Calculated properties

Crystal, System, Theory, Remark, Initial-state oxygen 1s core-electron binding energy minus its mean value in the film without defects [eV], Initial-state oxygen 1s core-electron binding energy minus that of the same atom without the defect [eV]
amorphous phase of In-Ga-Zn-O with 3:1:1 cation stoichiometry, "O atom (bonded to 3 In and 1 Ga; 2.66 Å from the defect) at an O vacancy with one H 2.8 Å away (charge -1; as H on metal; the missing O was bonded to 3 In; the metals nearest to the vacant site are In at 1.6 Å, In at 1.8 Å, In at 2.3 Å, In at 3.2 Å and Ga at 3.6 Å)", r²SCAN, "not checked against measurements; a learned potential made the glass; it may ionize in a larger cell; metals trap two of the electrons, and in HSE06 such forms are almost never as stable as charge +1; without the cell's charged background, about 0.2 eV higher per unit of positive charge; with the core hole its sign may differ", 0.03, 0.23